HSE gives Ge on Si's site next to interstitial Fe in diamond cubic Si (space group Fd-3m) (charge +1, spin 3/2, about Cs symmetry, nucleus: Si with 4 Si at 2.33 to 2.39 Å and 1 Fe at 2.47 Å, 2.47 Å from the atom with the most spin) a net spin on the atom (in its Voronoi cell) of 0.011 electrons, a net s spin on the atom (in its PAW sphere) of -0.002 electrons, a net p spin on the atom (in its PAW sphere) of 0.003 electrons and a net d spin on the atom (in its PAW sphere) of 0.003 electrons.